Calculations on an O atom (neighbours Ga at 1.86 Å (which has 4 O), In at 2.10 Å (5 O), In at 2.15 Å (5 O)) in InGaZnO4 quenched into the amorphous state at 270 K ps⁻¹ (quenched structure 1, no defects, broadening of 1 eV, energy axis shifted so the ZnO peak matches experiment) with r2SCAN with a full core hole (remark: such values missed their lab check; a learned potential made the glass) yield an onset of the O K-edge absorption (where the cross-section reaches 0.25 Mb) of 531.71 eV, a centroid of the O K-edge absorption (over 528 to 548 eV) of 538.27 eV, a peak energy of the O K-edge absorption (1st of 4 peaks) of 533.2 eV, a peak energy of the O K-edge absorption (2nd of 4 peaks) of 536.8 eV, a peak energy of the O K-edge absorption (3rd of 4 peaks) of 541.1 eV and a peak energy of the O K-edge absorption (4th of 4 peaks) of 546.7 eV.